Computed values

crystal, symmetry, case, theory, remark, E_f [eV]
GaAlB2P4, Cm, "neutral V_B (site 1 of 2), pure-element reservoirs, 32-atom supercell", BLYP, doubtful: it includes the strain energy of another functional's geometry, 3.00
Ba2AuAg3Sn4, P-4m2, "neutral V_Ag (5-fold site), pure-element reservoirs, 30-atom supercell", PET-OMAD-S (machine-learned potential), -, 0.67
TiTa5Al2C4, P-3m1, "neutral V_Al, pure-element reservoirs, 48-atom supercell", r2SCAN+SOC, doubtful: it includes the strain energy of another functional's geometry, 3.47
MgCu5, R32, "neutral N_i, 24-atom supercell, Mg-rich conditions", PET-OMat-S (machine-learned potential), -, 1.06
FeCoNiB3, Cm, "neutral V_Ni (site 2 of 2), pure-element reservoirs, 36-atom supercell", N12, doubtful: it includes the strain energy of another functional's geometry, 2.69
GeSi5, R3, "neutral V_Ge (site 2 of 2), 48-atom supercell, Si-rich conditions", LDA, doubtful: it includes the strain energy of another functional's geometry, 3.57
CsNaPtAs2, C2/c, "neutral V_Cs, pure-element reservoirs, 30-atom supercell", r2SCAN, -, 1.79
K3Au3As2, R-3m, "neutral Au_As, pure-element reservoirs, 32-atom supercell", rMS-RPBEl, doubtful: it includes the strain energy of another functional's geometry, 1.74
Zr4IrGa, P4/mcc, "neutral V_Zr, pure-element reservoirs, 24-atom supercell", r2SCAN+SOC, doubtful: it includes the strain energy of another functional's geometry, 3.03
HfZrAsP, P-3m1, "neutral V_Hf, pure-element reservoirs, 32-atom supercell", PET-OMAD-S (machine-learned potential), -, 3.36
Mo4SSe5Te2, P1, "neutral V_Se (site 5 of 5), pure-element reservoirs, 24-atom supercell", r2SCAN+rVV10, -, 3.32
La2Ni3ZnSi4, P-4m2, "neutral Si interstitial, 30-atom cell, from the pure elements", MACE-MPA-0 (machine-learned potential), -, 1.73
HfNb2TiO8, C2, "neutral V_O (next to 2 Nb and 1 Ti), pure-element reservoirs, 36-atom supercell", r2SCAN, -, 4.58
Hf10In3Sb3, P-62m, "neutral C interstitial, 32-atom cell, from the pure elements", HSE06, doubtful: it includes the strain energy of another functional's geometry, -2.56
Pd5CuIn2, Pbam, "neutral V_Pd (site 3 of 3), pure-element reservoirs, 32-atom supercell", r2SCAN, -, 1.37
Y2Pt4Ge3Si, P-4m2, "neutral H interstitial, 30-atom cell, from the pure elements", optB88-vdW, doubtful: it includes the strain energy of another functional's geometry, 0.37
Na2IrF6 (disodium hexafluoroiridate), P-31m, "neutral V_F, pure-element reservoirs, 27-atom supercell", r2SCAN, -, 4.32
CaHg2, P6/mmm, "neutral V_Hg, 36-atom supercell, Hg-rich conditions", TM, doubtful: it includes the strain energy of another functional's geometry, 1.25
CsC, P31m, "neutral C interstitial, 36-atom cell, C-rich", PET-OMat-S (machine-learned potential), -, 0.51
Hf2TaS2Se4, P3m1, "neutral Se_S (next to 3 Ta), pure-element reservoirs, 36-atom supercell", r2SCAN+rVV10+SOC, doubtful: it includes the strain energy of another functional's geometry, 0.37
CdZn3STe3, Pm, "neutral V_S (next to 2 Cd and 2 Zn), pure-element reservoirs, 32-atom supercell", LDA, doubtful: it includes the strain energy of another functional's geometry, 3.62
Ca4Pt3, R-3m, "neutral Pt interstitial, 28-atom cell, Pt-rich", LDA, doubtful: it includes the strain energy of another functional's geometry, -1.05
Mg3Ag12Al, P4/mmm, "neutral Al_Mg (site 2 of 2), pure-element reservoirs, 32-atom supercell", r2SCAN+SOC, doubtful: it includes the strain energy of another functional's geometry, 0.41
CaLaAgSe3, P2_1/m, "neutral V_Ca, pure-element reservoirs, 24-atom supercell", PBEsol, -, 5.51
In5AlN5As, P1, "neutral V_In (site 1 of 5), pure-element reservoirs, 24-atom supercell", LDA, doubtful: it includes the strain energy of another functional's geometry, 1.95
InAlO3, R3, "neutral V_In (3-fold site), pure-element reservoirs, 40-atom supercell", PBEsol, -, 7.29
AuCu4Si, C2/m, "neutral Cu_Au, pure-element reservoirs, 24-atom supercell", HSE06, doubtful: it includes the strain energy of another functional's geometry, 0.24
Ca3Mg3In8, C2/m, "neutral O interstitial, 28-atom cell, from the pure elements", MACE-MPA-0 (machine-learned potential), -, -4.76
RbLiCl2, P4/nmm, "neutral Li_i, pure-element reservoirs, 32-atom supercell", vdW-DF3-opt2, doubtful: it includes the strain energy of another functional's geometry, 1.48
Na2LiRhCl6, R3, "neutral V_Na (site 1 of 2), pure-element reservoirs, 30-atom supercell", r2SCAN, -, 4.36
La2OS2, Ibam, "neutral V_O, pure-element reservoirs, 30-atom supercell", PBEsol, doubtful: the cell isn't fully relaxed, 4.85
Y2HfPt3Si4, P-4m2, "neutral Hf_i, pure-element reservoirs, 30-atom supercell", r2SCAN-L, doubtful: it includes the strain energy of another functional's geometry, 3.24